Calculated properties

Calculations on the reaction In(CH3)3(g) → In(CH3)2* + CH3* (dissociative adsorption; In(CH3)2 goes to the As atom and CH3 to the Ga atom) at a threefold atom at the trench's edge and the dimer atom that it bears (bare Ga and bare As) on clean GaAs(001)(2×4)-β2 (2.55 nm² surface cell) with r²SCAN+rVV10 yield a d(In-As) of the new bond, product of 2.73 Å and a d(C-Ga) of the new bond, product of 1.96 Å.